Calculated properties

GGA-PBEsol run on NiPtSi4 (P21212), on the lattice of NiPtGe4 finished: Debye temperature ΘD from the average sound velocity = 383.1 K
GGA-PBEsol run on Ti₂CoRuGe₂ (Pmc2₁) finished: Debye temperature ΘD from the average sound velocity = 396.3 K
PET-MAD-S 1.6 (machine-learned potential) run on In2GaSb3 (C2/c) finished: Debye temperature ΘD from the average sound velocity = 209.6 K
r²SCAN run on In3AlGa2As3Sb3 (P31m) finished: Debye temperature ΘD from the average sound velocity = 259.5 K
r²SCAN run on Zr3Bi2Sn (Cmcm) finished: Debye temperature ΘD from the average sound velocity = 243.4 K
r²SCAN run on Nb3Ru5Ir4 (Pmmm) finished: Debye temperature ΘD from the average sound velocity = 455.1 K
HSE run on titanium monoboride (Pnma) finished: Debye temperature ΘD from the average sound velocity = 1021 K; vs measured: Debye temperature = 662 K (calorimetric, traces of TiB2, low-temperature specific heat)
r²SCAN run on La₄AlSbSe₂ (P2/m) finished: Debye temperature ΘD from the average sound velocity = 238.4 K
r²SCAN run on TaRh₂B₄ (Immm) finished: Debye temperature ΘD from the average sound velocity = 622.0 K
GGA-PBEsol run on K₂PdS₂ (Immm) finished: Debye temperature ΘD from the average sound velocity = 270.3 K
r²SCAN run on Cs₄Rb₂SbP (P6̄m2) finished: Debye temperature ΘD from the average sound velocity = 104.7 K
r²SCAN run on Sr₄Al₅Sn (Amm2) finished: Debye temperature ΘD from the average sound velocity = 307.1 K
GGA-PBEsol run on TiCoCuZn (F-43m) finished: Debye temperature ΘD from the average sound velocity = 363.4 K
r²SCAN run on ScSeF (P6₃mc) finished: Debye temperature ΘD from the average sound velocity = 375.6 K
GGA-PBEsol run on H₈Ni₃P₂O₁₂ (P2₁/c) finished: Debye temperature ΘD from the average sound velocity = 591.4 K
GGA-PBEsol run on CrRu₃ (Pmmn) finished: Debye temperature ΘD from the average sound velocity = 560.8 K